| Formula | Space group | Method | Remark | net magnetic moment μ [μB/atom] |
|---|---|---|---|---|
| Ru4Nb13O44 | I-4 | DFT (r2SCAN) | - | 0.00 |
| Sr2RuIO6 | R-3 | DFT (r2SCAN) | - | 0.00 |
| Pd2C | Pmmn | DFT (r2SCAN) | the magnetic order is undecided | 0.17 |
| In2GeTe4 | P-3m1 | r²SCAN+rVV10 | - | 0.00 |